Computed values

[r2SCAN's bands fitted to HSE06's (with spin-orbit coupling)] orthorhombic AgInTeSe (I212121, no. 24), temperature: 300, bands: hse06, carriers: electrons, doping: 19: HSE06 band gap of the underlying bands, including spin–orbit coupling = 0.81 eV
[r2SCAN's bands fitted to HSE06's (with spin-orbit coupling)] monoclinic Ga2Te2Se (Cc, no. 9): HSE06 band gap of the underlying bands, including spin–orbit coupling = 1.81 eV
[r2SCAN's bands fitted to HSE06's (with spin-orbit coupling)] tetragonal Bi2CdO2Se2 (P42/nmc, no. 137): HSE06 band gap of the underlying bands, including spin–orbit coupling = 1.52 eV
[r2SCAN's bands fitted to HSE06's (with spin-orbit coupling)] Sn7SiO16 (Immm): HSE06 band gap of the underlying bands, including spin–orbit coupling = 3.01 eV
[r2SCAN's bands fitted to HSE06's (with spin-orbit coupling)] alpha-PbBiVO5: HSE06 band gap of the underlying bands, including spin–orbit coupling = 3.88 eV
[r2SCAN's bands fitted to HSE06's (with spin-orbit coupling)] rhombohedral ZnInAsTe (R3m, no. 160): HSE06 band gap of the underlying bands, including spin–orbit coupling = 0.74 eV
[r2SCAN's bands fitted to HSE06's (with spin-orbit coupling)] rhombohedral ZnInSbTe (R3m, no. 160): HSE06 band gap of the underlying bands, including spin–orbit coupling = 0.89 eV
[r2SCAN's bands fitted to HSE06's (with spin-orbit coupling)] orthorhombic ordered Sn0.5Ge0.5O2 (Cmmm, no. 65): HSE06 band gap of the underlying bands, including spin–orbit coupling = 2.97 eV